DFT results

Crystal; Space group; Case; Functional; Remark; Result
SiO2 on Si(001) (model 3); -; "O atom (bonded to 2 Si at 1.61 Å with an angle of 140°; 3.6 Å from the defect's centre; 3.0 Å into the amorphous SiO2 from the interface) at a Si dangling bond (backed by three Si, a centre of the Pb family) with added SH (charge 0; 0.3 Å into the amorphous SiO2 from the interface) in a stack"; PBEsol ΔSCF on HSE06 geometries; "atoms' shifts narrowly missed their lab check; one small model of the interface"; "O 1s core-electron binding energy shift (ΔCEBE), zeroed at the interior average of the amorphous SiO2 film without the defect -0.34 eV; ΔE_init(O 1s) relative to the mean binding energy inside defect-free a-SiO2 -0.19 eV; final-state contribution to the O 1s core-level shift relative to the mean line inside defect-free amorphous SiO2 -0.15 eV"
amorphous indium zinc oxide with an atomic In:Zn ratio of 5:1; -; O atom (neighbours In at 2.12 Å (which has 5 O), In at 2.17 Å (5 O), In at 2.22 Å (6 O)), defect-free, quenched sample 6; r2SCAN ΔSCF; "not checked against measurements; a learned potential made the glass"; O 1s binding energy relative to the average for oxygen in the defect-free film 0.17 eV
A-type La2O3; -; Vac_O-Zr_La associate, charge +1, on the O site with 6 La at 2.73 Å, atom: O with 1 Zr at 2.05 Å and 3 La at 2.43 to 2.47 Å, 2.1 Å from the defect; PBEsol ΔSCF on r2SCAN geometries; such values missed their lab check; "oxygen 1s core-electron binding energy minus its value at the same site in the defect-free lattice 0.45 eV; O 1s XPS chemical shift vs. the mean of all oxygen sites in the defect-free crystal 0.58 eV"
surface-hydroxylated anatase TiO2(001) (4.7 OH_t/nm²); -; "O atom (in C3H8O2Ti; bonded to C and Ti) of the adsorbed product of the step (O)2Ti(OiPr)2* + H2O → (O)2Ti(OH)(OiPr)* + iPrOH (earlier: Ti(OiPr)4 binds at O-H and loses OiPr as iPrOH, then the grafted group loses OiPr as iPrOH to another O-H), coverage 0.78 per nm²"; r2SCAN ΔSCF on r2SCAN+rVV10 geometries; "not checked against measurements; the real surface's full reconstruction is left out; the product may have lower forms"; "oxygen 1s core-level binding-energy shift relative to O bonded to C and Ti in gaseous Ti(OiPr)4 0.16 eV; initial-state part of the O 1s shift (relative to O bonded to C and Ti in gaseous Ti(OiPr)4) 1.20 eV; final-state (screening) part of the O 1s shift (relative to O bonded to C and Ti in gaseous Ti(OiPr)4) -1.04 eV"
β-Ga2O3; C2/m; Cl on O's site next to Zn on Ga's site, charge 0, on the O site with 3 Ga at 1.84 to 1.94 Å and the Ga site with 4 O at 1.84 to 1.87 Å, atom: O with 2 Ga at 1.81 to 1.87 Å and 1 Zn at 1.86 Å, 1.9 Å from the defect; r2SCAN ΔSCF; such values missed their lab check; "oxygen 1s core-electron binding energy minus its value at the same site in the defect-free lattice -0.55 eV; O 1s XPS chemical shift vs. the mean of all oxygen sites in the defect-free crystal -0.43 eV; O 1s initial-state CLS vs. the equivalent site in defect-free bulk -0.55 eV; ΔE_B(O 1s) due to final-state effects (vs. the same site in the pristine host) 0.00 eV"
amorphous In-Ga-Zn-O (In:Ga:Zn = 1:2:1); -; "O atom (neighbours Ga at 1.95 Å (which has 4 O), Ga at 1.95 Å (4 O), In at 2.25 Å (5 O), Zn at 2.32 Å (4 O); 1.58 Å from the defect) at an O vacancy (charge +2; the missing O was bonded to 1 In, 1 Ga and 1 Zn; nearest metals Ga at 1.9 Å, Zn at 2.1 Å, In at 3.0 Å, In at 3.1 Å and In at 3.4 Å)"; LAK ΔSCF on r2SCAN geometries; "not checked against measurements; a learned potential made the glass; the structure isn't a minimum in HSE06; includes a lasting rearrangement of the glass; without the cell's charged background, about 0.2 eV higher per unit of positive charge"; O 1s binding energy relative to the average for oxygen in the defect-free film 1.04 eV
amorphous In2O3; -; O atom (neighbours In at 2.11 Å (which has 6 O), In at 2.14 Å (5 O), In at 2.15 Å (6 O), In at 2.25 Å (6 O)), defect-free, quenched sample 6; r2SCAN ΔSCF; "not checked against measurements; a learned potential made the glass"; O 1s binding energy relative to the average for oxygen in the defect-free film 0.43 eV
a-SiO2/(-201) β-Ga2O3 heterostructure; -; "O atom (bonded to 1 Si at 1.59 Å and 1 Ga at 1.81 Å with an angle of 137°; 3.1 Å from the defect's centre; 1.1 Å into the amorphous SiO2 from the interface) at interstitial H (charge -1; 1.1 Å into the β-Ga2O3 from the interface) in a stack"; PBEsol ΔSCF on HSE06 geometries; "atoms' shifts narrowly missed their lab check; one small model of the interface; includes a wider rearrangement of the stack; a lower structure may be missing"; "change in the same atom's O 1s binding energy on introducing the defect -2.09 eV; initial-state term of ΔE_B(O 1s) relative to the same atom in the defect-free model -1.69 eV; final-state contribution to the O 1s core-level shift relative to the same atom without the defect -0.40 eV"
MgO; -; Vac_O-Li_Mg associate, charge -1, atom: O with 5 Mg at 2.04 to 2.08 Å and 1 Li at 2.17 Å, 2.2 Å from the defect; PBEsol ΔSCF on r2SCAN geometries; such values missed their lab check; binding-energy shift of the O 1s photoemission peak from its position in the defect-free material -0.80 eV
ordered Hf0.5Zr0.5O2; Pc, No. 7; Ti_Hf-Mg_Hf associate, polar orthorhombic phase, Hf and Zr in alternate (001) planes, charge -2, atom: O with 1 Ti at 1.80 Å, 1 Zr at 2.21 Å and 1 Mg at 2.30 Å, 1.8 Å from the defect; r2SCAN ΔSCF; such values missed their lab check; "oxygen 1s core-electron binding energy minus its value at the same site in the defect-free lattice -0.41 eV; O 1s XPS chemical shift vs. the mean of all oxygen sites in the defect-free crystal -0.63 eV; O 1s initial-state CLS vs. the equivalent site in defect-free bulk -0.05 eV; ΔE_B(O 1s) due to final-state effects (vs. the same site in the pristine host) -0.36 eV"
amorphous indium gallium oxide with an atomic In:Ga ratio of 1:1; -; "O atom (neighbours Ga at 1.93 Å (which has 4 O), In at 2.12 Å (4 O), In at 2.18 Å (5 O), In at 2.42 Å (6 O); 2.65 Å from the defect) at an O vacancy with one H 4.3 Å away (charge -1; as H on metal; the missing O was bonded to 1 In and 2 Ga; the metals nearest to the vacant site are Ga at 1.6 Å, Ga at 1.7 Å, In at 1.8 Å, Ga at 2.7 Å and Ga at 4.2 Å)"; r2SCAN ΔSCF; "not checked against measurements; a learned potential made the glass; metals trap two of the electrons, and in HSE06 such forms are almost never as stable as charge +1; without the cell's charged background, about 0.2 eV higher per unit of positive charge"; O 1s binding energy relative to the average for oxygen in the defect-free film 0.40 eV
amorphous indium zinc oxide with an atomic In:Zn ratio of 1:2; -; "O atom (of a hydroxyl; neighbours Zn at 1.92 Å (which has 4 O), Zn at 2.04 Å (4 O), In at 2.35 Å (6 O); H at 1.000 Å; 1.0 Å from the defect) at interstitial H (charge -1; as a hydroxyl; nearest metals Zn at 2.3 Å, Zn at 2.4 Å, In at 2.8 Å, Zn at 3.0 Å and In at 3.0 Å)"; r2SCAN ΔSCF; "a learned potential made the glass; it may ionize in a larger cell; metals trap two of the electrons, and in HSE06 such forms are almost never as stable as charge +1; without the cell's charged background, about 0.2 eV higher per unit of positive charge"; O 1s binding energy relative to the average for oxygen in the defect-free film 1.35 eV